(11-20) Ta9Ir2Cu surface [P-3c1, no. 165] / DFT (r2SCAN) / specific surface energy: 3.09 J/m2
(100) Cs3LiGe4 surface [Pnma, no. 62] / DFT (r2SCAN) (remark: perhaps lowered by a distortion) / specific surface energy: 0.30 J/m2
(100) Sc3Co4Pd2In2Sn surface [Immm, no. 71] / DFT (r2SCAN) / work function φ: 4.06 eV
CuMgNi2O4 [I4/mmm, no. 139] / r2SCAN+U / theoretical density: 6.06 g/cm³ / energy relative to competing phases: 62 meV per atom
CsNdHgTe3 [Cmcm] / r2SCAN+rVV10 / shear modulus of elasticity: 13 GPa / modulus of elasticity: 33 GPa
ErNi2ScO5 [P-1, no. 2] / r2SCAN+U (remark: 4f moments left out) / net magnetization: 0.00 μB per atom
Ta2PtSn3 [P-3m1] / DFT (r2SCAN) / E_form: -0.20 eV per atom
MgTaO [Cm, no. 8] / DFT (r2SCAN) / net magnetization: 0.00 μB per atom
Mg4Si2O7(OH)2·H2O [Cm, no. 8] / r2SCAN+rVV10 / volume: 11.4 Å³ per atom
Ba2GeSiP4 [P2/c, no. 13] / DFT (r2SCAN) / E_form: -0.81 eV per atom
Ti3OsIr [I4mm] / DFT (r2SCAN) / volume: 15.0 Å³ per atom
Mn2Al9 [P21/c, no. 14], double counting: fixed, bands: r2scan, kelvin: 600 / r2SCAN+DMFT at 600 K with a fixed double counting, paramagnetic / calculated paramagnetic-phase band gap from dynamical mean-field theory: 0.0 eV / correlation-induced mass enhancement calculated with DMFT: 1.37 / Sommerfeld constant per formula unit calculated within DMFT: 16.1 mJ/(mol K²) / long-time local moment from DMFT: 0.43 μ_B / max. local √⟨m_z²⟩ (DMFT): 1.95 μ_B
Ba2RhO5 [Pnma] / DFT (r2SCAN) / E_form: -1.94 eV per atom
MnFe2Ni9 [P-3m1, no. 164] / DFT (r2SCAN) / E_form: -0.17 eV per atom
Ni4VO4(BO3) [P2/m, no. 10] / hybrid DFT (HSE06) / net magnetization: 0.00 μB per atom
Sr9Ga20O34Cl10 [P-3, no. 147] / r2SCANh / calculated minimum vertical gap between the valence and conduction bands: 4.11 eV / calculated E_gap with SO coupling: 3.62 eV / theoretical density: 4.69 g/cm³ / energy relative to competing phases: 54 meV per atom
K3CoO2 [Pnma, no. 62] / DFT (r2SCAN) / E_form: -1.21 eV per atom
Mg5As2Te2 [P-3m1, no. 164] / r2SCAN+rVV10 / net magnetization: 0.00 μB per atom
AcTlPo2 [R-3m, no. 166] / r2SCAN+rVV10 / volume: 41.7 Å³ per atom
CoRu3Ga4 [P4/mmm, no. 123] / DFT (r2SCAN) / shear modulus of elasticity: 98 GPa / modulus of elasticity: 255 GPa
SrCe5Ni3 [P4/mmm, no. 123] / DFT (r2SCAN) / volume: 25.2 Å³ per atom
Zr5N6 [Cmcm], (025) surface / DFT (r2SCAN) / specific surface energy: 1.77 J/m2
VFeSb [F-43m] / DFT (r2SCAN) / volume: 16.7 Å³ per atom
Ta3N4 [Pnma, no. 62] / DFT (r2SCAN) / theoretical density: 13.49 g/cm³ / energy relative to competing phases: 159 meV per atom / cohesion energy: 7.30 eV per atom / Fermi-level density of states: 0.36 per eV per atom